{"formula": "CoCu", "sg": "P63/mmc", "xc": "MEAM (force field)", "elastic modulus C44 [GPa]": 51.15, "Voigt-Reuss-Hill Poisson ratio ν_VRH": 0.356, "isotropic aggregate VP [km s⁻¹]": 5.660, "isotropic aggregate VS [km s⁻¹]": 2.673, "Debye temperature (elastic) [K]": 395.5}